r2SCAN+rVV10 predicts that the (10-12) face of CdMg<sub>2</sub>Ag<sub>2</sub>Te<sub>4</sub> (space group P-3m1) has a surface energy of 0.4 J/m2.